Calculated properties

PET-OMat-S+D3(BJ) (machine-learned potential) run on ordered Mg0.25Cd0.25Zn0.5Te (space group P3m1, No. 156) finished: modulus of rigidity (Hill average) = 15.65 GPa, isotropic Young's modulus in the Voigt–Reuss–Hill (VRH) scheme = 41.81 GPa, C11 = 63.98 GPa, C12 = 35.33 GPa, C13 = 25.46 GPa, C33 = 82.11 GPa
PET-OMat-S (machine-learned potential) run on Al4NiPt2Cu (space group Cmmm, No. 65) (remark: doubtful: it relaxed to a cell whose proportions differ from the given one's by over 8%) finished: modulus of rigidity (Hill average) = 33.36 GPa, isotropic Young's modulus in the Voigt–Reuss–Hill (VRH) scheme = 93.11 GPa, ν (Hill average) = 0.396, speed of sound (longitudinal, polycrystalline) = 4.540 km s⁻¹, transverse elastic wave velocity in the polycrystal = 1.887 km s⁻¹, Debye temperature from elastic wave velocities = 265.3 K
DFT-PBEsol run on ordered KNa0.5Li0.5ZnTe2 (space group C222, No. 21) finished: modulus of rigidity (Hill average) = 9.09 GPa, isotropic Young's modulus in the Voigt–Reuss–Hill (VRH) scheme = 23.94 GPa, maximum phonon frequency at Γ (simulation cell) = 348.1 cm-1, mixing energy relative to KLiZnTe2 and KNaZnTe2 in the I-4m2 structure = -0.737 meV atom⁻¹, ν (Hill average) = 0.317, speed of sound (longitudinal, polycrystalline) = 2.810 km s⁻¹
PET-MAD-S 1.6 (machine-learned potential) run on ZrSc3Sb2 (space group P-4m2, No. 115) finished: modulus of rigidity (Hill average) = 37.04 GPa, isotropic Young's modulus in the Voigt–Reuss–Hill (VRH) scheme = 95.15 GPa, C11 = 101.3 GPa, C12 = 62.45 GPa, C13 = 44.81 GPa, C33 = 160.7 GPa
DFT-PBEsol run on PbGaSc3 (space group Pm-3m, No. 221) finished: modulus of rigidity (Hill average) = 37.37 GPa, isotropic Young's modulus in the Voigt–Reuss–Hill (VRH) scheme = 92.60 GPa, C11 = 161.8 GPa, C12 = 7.84 GPa, C44 = 21.96 GPa, ν (Hill average) = 0.239
MACE-MPA-0 (machine-learned potential) run on Al2Nb2Zr (space group P4/mbm, No. 127) finished: modulus of rigidity (Hill average) = 74.37 GPa, isotropic Young's modulus in the Voigt–Reuss–Hill (VRH) scheme = 194.0 GPa, C11 = 265.8 GPa, C12 = 96.90 GPa, C13 = 140.0 GPa, C33 = 202.6 GPa
MACE-MPA-0 (machine-learned potential) run on ordered Ga0.5Al0.5As0.75Sb0.25 (space group Cmm2, No. 35) finished: modulus of rigidity (Hill average) = 29.12 GPa, isotropic Young's modulus in the Voigt–Reuss–Hill (VRH) scheme = 75.47 GPa, ν (Hill average) = 0.296, empirical-model Hv = 4.397 GPa, speed of sound (longitudinal, polycrystalline) = 4.732 km s⁻¹, transverse elastic wave velocity in the polycrystal = 2.547 km s⁻¹
SevenNet-l3i5 (machine-learned potential) run on Zn4AgPtLa2 (space group Amm2, No. 38) finished: modulus of rigidity (Hill average) = 17.45 GPa, isotropic Young's modulus in the Voigt–Reuss–Hill (VRH) scheme = 48.60 GPa, ν (Hill average) = 0.392, speed of sound (longitudinal, polycrystalline) = 3.408 km s⁻¹, transverse elastic wave velocity in the polycrystal = 1.434 km s⁻¹, Debye temperature from elastic wave velocities = 176.1 K
PET-OMAD-S (machine-learned potential) run on Sn8CSi (space group I-4, No. 82) finished: modulus of rigidity (Hill average) = 22.24 GPa, isotropic Young's modulus in the Voigt–Reuss–Hill (VRH) scheme = 58.47 GPa, C11 = 76.58 GPa, C12 = 36.51 GPa, C13 = 42.63 GPa, C33 = 76.29 GPa
PET-MAD-S 1.6 (machine-learned potential) run on Sn7Se5Te2 (space group R-3m) finished: modulus of rigidity (Hill average) = 23.68 GPa, isotropic Young's modulus in the Voigt–Reuss–Hill (VRH) scheme = 60.47 GPa, C11 = 74.87 GPa, C12 = 25.13 GPa, C13 = 35.59 GPa, C33 = 64.53 GPa
DFT-PBEsol run on Al3In3SbAs5 (space group Cm) finished: modulus of rigidity (Hill average) = 27.91 GPa, isotropic Young's modulus in the Voigt–Reuss–Hill (VRH) scheme = 71.58 GPa, maximum phonon frequency at Γ (simulation cell) = 356.3 cm-1, mixing energy relative to In6SbAs5 and Al6SbAs5 in the Cm structure = -2.760 meV atom⁻¹, ν (Hill average) = 0.282, empirical-model Hv = 4.214 GPa
SevenNet-0 (machine-learned potential) run on InAgAu2 (space group I-4m2, No. 119) finished: modulus of rigidity (Hill average) = 4.37 GPa, isotropic Young's modulus in the Voigt–Reuss–Hill (VRH) scheme = 12.94 GPa, C11 = 114.5 GPa, C12 = 102.7 GPa, C13 = 92.68 GPa, C33 = 111.5 GPa